{"compound": "AlSc", "space_group": "Pm3̄m, No. 221", "system": "vacancy-mediated migration of Pt, on the Sc sublattice, in a pair with one Sc vacancy", "method": "DFT (r2SCAN)", "remark": "not checked against measurements; may not be converged with the cell's size", "E_b(solute–vacancy), with E_b > 0 for attraction [eV]": 0.16}
{"compound": "NV", "space_group": "P6̄m2, No. 187", "system": "vacancy-mediated migration of Mn, substituting for V, as a complex with a vacant V site", "method": "DFT (r2SCAN)", "remark": "not checked against measurements", "E_b(solute–vacancy), with E_b > 0 for attraction [eV]": 0.24}